First-principles data

With HSE, we obtain for a neutral native indium interstitial in YIn3Te4 [#166] (supercell of 32 atoms) an electronic density of states near the Fermi level (within about 0.4 eV) of 0.264 states/eV per atom.

Calculations on Mn4N [#221] with PBEsol+SOC (remark: doubtful) yield an electronic density of states near the Fermi level (within about 0.4 eV) of 0.946 states/eV per atom, a highest spin magnetic moment among all atomic sites of 3.032 Bohr magnetons and a magnitude of the largest atomic orbital magnetic moment of 0.023 Bohr magnetons. When it is measured, the ordered moment is 3.85 μB (ε, for Mn, 77 K, corner site Mn I (0,0,0), neutron diffraction).

Calculations on HfTiV2Ge2 [I4mm] with r2SCAN+SOC yield an electronic density of states near the Fermi level (within about 0.4 eV) of 0.560 states/eV per atom.

With WC, we obtain for a cobalt-for-nickel substitution (next to 1 Ti and 7 Zn) in TiNi3Zn2 [#164] (16.7% Co-doped) an electronic density of states near the Fermi level (within about 0.4 eV) of 0.725 states/eV per atom.